According to one-shot HSE06 on r2SCAN+rVV10 orbitals and geometries, a free-standing (1̄01) slab of monoclinic (P21/c) HfO₂ with 10 cation layers (uncovered surfaces) (remark: this method missed its lab check; the k-mesh can miss a band edge) has an ionisation energy (from the bulk band edge, mean of both faces) of 7.74 eV.